DFT results

| Crystal | Symmetry | System | Functional | Result |
|---|---|---|---|---|
| (010) MgPd$_{4}$Pt surface | Cmmm | 5.8 Å film | r2SCAN | DOS within ~0.2 eV of E$_{F}$ 1.132 states/eV per atom |
| AsCu$_{3}$S$_{4}$ | I-42m | Si replacing As, 1 in 4 | r2SCAN | a-axis lattice constant 5.242 Å; length of lattice vector c 10.44 Å; avg. dopant–NN distance (4 neighbors) 2.155 Å; relative change in mean atomic volume -1.046 % |
| CuNi | C2/m | - | LDA | magnetic moment per atom 0.08 Bohr magnetons per atom |
| AgAu$_{3}$Sn$_{3}$ | R-3 | - | HSEsol | volume 22.7 Å3/atom |
| (11-20) BiLuO$_{2}$ surface | R-3m | 5.1 Å film | PBEsol | DOS within ~0.2 eV of E$_{F}$ 0.108 states/eV per atom |
| NiCu2Zn3 | P-3m1 | neutral Cu-on-Zn antisite (next to 7 Cu and 1 Ni), 36-atom cell, from the pure elements | SevenNet-0 (machine-learned potential) | E$_{form}$ 0.26 eV |
| CaGaSiZn$_{2}$ | I-4m2 | - | r2SCAN+SOC | formation energy from the elements -0.30 eV/atom |
| CoPdPt$_{2}$ | P4/mmm | Au replacing Pd, 1 in 8 | r2SCAN | DOS within ~0.4 eV of E$_{F}$ 0.893 states/eV per atom; spin polarisation near the Fermi level -39.69 %; highest spin magnetic moment among all atomic sites 2.255 Bohr magnetons |